Calculated properties

Formula & Space group & Method & Formation energy [eV/atom] \\
\hline
triclinic La5MgRe3O16 (lanthanum magnesium rhenium oxide) & P-1 & r2SCAN meta-GGA & -2.9 \\
tetragonal La2MgCu4Zn3 intermetallic & P-4m2 & r2SCAN meta-GGA & -0.2 \\
monoclinic LaMg11In intermetallic & C2/m & r2SCAN meta-GGA & -0.1 \\
orthorhombic Ca2PuO4 (calcium plutonium oxide) & Pbam & r²SCAN+U & -3.4 \\
tetragonal VCr3 intermetallic & P4/mmm & r2SCAN meta-GGA & 0.0 \\
hexagonal SrNi9P5 (strontium nickel phosphide) & P6_3/mmc & r2SCAN meta-GGA & -0.7 \\
monoclinic Cu2TlSeS2 & Cc & r2SCAN meta-GGA & -0.3 \\
orthorhombic Ti6Mn5Ga intermetallic & Immm & r2SCAN meta-GGA & -0.2 \\